First-principles data

Compound	Symmetry	Functional	Result
Ti5Mo4In	P4/mmm	DFT-r2SCAN	In 5p orbital occupancy per atom 2.5; mean energy of the filled indium 5p states measured from the Fermi level -2.74 eV
Ca3FeAlZr2SiO12	No. 122	r2SCAN+U	Si 3p orbital occupancy per atom 0.9; occupied Si 3p band centre relative to the VBM -4.60 eV; O 2p orbital occupancy per atom 5.2; occupied O 2p band centre relative to the VBM -2.32 eV
Ba4Ag4Si2Te9	No. 55	r2SCAN+rVV10	Ag 4d orbital occupancy per atom 9.9; occupied Ag 4d band centre relative to the VBM -4.41 eV; Ba 5p orbital occupancy per atom 6.0; occupied Ba 5p band centre relative to the VBM -13.70 eV; Si 3p orbital occupancy per atom 2.6; Te 5s orbital occupancy per atom 1.8
FeNb4Te4	No. 55	r2SCAN+rVV10	Fe 3d orbital occupancy per atom 6.7; mean energy of the filled iron 3d states measured from the Fermi level -2.76 eV; Nb 4d orbital occupancy per atom 4.3; mean energy of the filled niobium 4d states measured from the Fermi level -2.47 eV; Te 5s orbital occupancy per atom 1.8; mean energy of the filled tellurium 5s states measured from the Fermi level -11.38 eV
K4BiPu3Se8	No. 166	r2SCAN+rVV10	K 3p orbital occupancy per atom 6.0; occupied K 3p band centre relative to the VBM -14.01 eV; Bi 6s orbital occupancy per atom 2.0; occupied Bi 6s band centre relative to the VBM -10.47 eV; Bi 6p orbital occupancy per atom 2.2; Pu 6d orbital occupancy per atom 2.0
SrIn4Ga3	No. 123	DFT-r2SCAN	Ga 4p orbital occupancy per atom 2.3; mean energy of the filled gallium 4p states measured from the Fermi level -3.44 eV
melilite-type Ba2CuGe2O7	-	DFT-r2SCAN	Ge 4p orbital occupancy per atom 1.0; occupied Ge 4p band centre relative to the VBM -4.46 eV; O 2p orbital occupancy per atom 5.2; occupied O 2p band centre relative to the VBM -2.85 eV
La5CoAl2	No. 55	DFT-r2SCAN	La 5d orbital occupancy per atom 2.2; mean energy of the filled lanthanum 5d states measured from the Fermi level -1.33 eV; La 4f orbital occupancy per atom 0.1; mean energy of the filled lanthanum 4f states measured from the Fermi level -1.07 eV; Co 3d orbital occupancy per atom 7.9; mean energy of the filled cobalt 3d states measured from the Fermi level -1.69 eV
Cu3Zn4	No. 176	DFT-r2SCAN	Cu 3d orbital occupancy per atom 9.8; mean energy of the filled copper 3d states measured from the Fermi level -3.35 eV; Zn 3d orbital occupancy per atom 10; mean energy of the filled zinc 3d states measured from the Fermi level -7.83 eV
EuVF6	No. 148	r2SCAN+U	F 2p orbital occupancy per atom 5.6; mean energy of the filled fluorine 2p states measured from the Fermi level -4.86 eV
NaGa2PaI8	No. 10	r2SCAN+rVV10	I 5p orbital occupancy per atom 5.1; occupied I 5p band centre relative to the VBM -2.46 eV
NaAg2ScBr6	No. 146	r2SCAN+rVV10	Ag 4d orbital occupancy per atom 9.9; occupied Ag 4d band centre relative to the VBM -2.16 eV; Sc 3d orbital occupancy per atom 1.5; Br 4p orbital occupancy per atom 5.5; occupied Br 4p band centre relative to the VBM -2.50 eV
CrV2Te4	No. 12	DFT-r2SCAN	Te 5p orbital occupancy per atom 4.5; mean energy of the filled tellurium 5p states measured from the Fermi level -3.18 eV
SbOF3	No. 2	r2SCAN+rVV10	Sb 5s orbital occupancy per atom 0.6; occupied Sb 5s band centre relative to the VBM -7.79 eV; Sb 5p orbital occupancy per atom 0.9; occupied Sb 5p band centre relative to the VBM -4.35 eV; O 2p orbital occupancy per atom 5.0; occupied O 2p band centre relative to the VBM -1.45 eV
ZrTi6Ge4	No. 166	DFT-r2SCAN	Ge 4p orbital occupancy per atom 3.2; mean energy of the filled germanium 4p states measured from the Fermi level -2.99 eV
Y2Ir5GaB2	P4/mbm	DFT-r2SCAN	Y 4d orbital occupancy per atom 2.2; mean energy of the filled yttrium 4d states measured from the Fermi level -3.60 eV; Ir 5d orbital occupancy per atom 7.9; mean energy of the filled iridium 5d states measured from the Fermi level -3.36 eV; Ga 4s orbital occupancy per atom 1.1; mean energy of the filled gallium 4s states measured from the Fermi level -7.62 eV
Ca4AgInN2	No. 38	DFT-r2SCAN	Ag 4d orbital occupancy per atom 9.9; mean energy of the filled silver 4d states measured from the Fermi level -4.85 eV; In 5s orbital occupancy per atom 1.6; mean energy of the filled indium 5s states measured from the Fermi level -5.35 eV; In 5p orbital occupancy per atom 2.7; mean energy of the filled indium 5p states measured from the Fermi level -1.67 eV
Am3SbO7	No. 2	DFT-r2SCAN	Am 6d orbital occupancy per atom 1.1; occupied Am 6d band centre relative to the VBM -4.97 eV; Am 5f orbital occupancy per atom 6.3; occupied Am 5f band centre relative to the VBM -1.09 eV; Sb 5s orbital occupancy per atom 0.7; occupied Sb 5s band centre relative to the VBM -10.13 eV
Y2ScRu2	Immm	DFT-r2SCAN	Y 4d orbital occupancy per atom 1.9; mean energy of the filled yttrium 4d states measured from the Fermi level -1.84 eV; Sc 3d orbital occupancy per atom 1.7; mean energy of the filled scandium 3d states measured from the Fermi level -1.67 eV; Ru 4d orbital occupancy per atom 7.6; mean energy of the filled ruthenium 4d states measured from the Fermi level -1.76 eV
Ba5Mg4Ag4	No. 87	DFT-r2SCAN	Ba 5p orbital occupancy per atom 6.0; mean energy of the filled barium 5p states measured from the Fermi level -14.37 eV; Ag 4d orbital occupancy per atom 9.9; mean energy of the filled silver 4d states measured from the Fermi level -4.92 eV
Ti2Rh5Sn	No. 55	DFT-r2SCAN	Sn 5p orbital occupancy per atom 2.8; mean energy of the filled tin 5p states measured from the Fermi level -4.02 eV
BaZn2P2	P-3m1	DFT-r2SCAN	Ba 5p orbital occupancy per atom 6.0; occupied Ba 5p band centre relative to the VBM -13.40 eV; Zn 3d orbital occupancy per atom 10; occupied Zn 3d band centre relative to the VBM -7.08 eV; P 3p orbital occupancy per atom 4.8; occupied P 3p band centre relative to the VBM -2.48 eV
C12H8BrFO	No. 9	r2SCAN+rVV10	Br 4p orbital occupancy per atom 5.0; occupied Br 4p band centre relative to the VBM -2.56 eV; F 2p orbital occupancy per atom 5.3; occupied F 2p band centre relative to the VBM -6.07 eV
La4BiAs2	No. 63	r2SCAN+rVV10	La 5d orbital occupancy per atom 2.1; La 4f orbital occupancy per atom 0.1; mean energy of the filled lanthanum 4f states measured from the Fermi level -1.97 eV; Bi 6s orbital occupancy per atom 1.6; mean energy of the filled bismuth 6s states measured from the Fermi level -10.82 eV; Bi 6p orbital occupancy per atom 3.7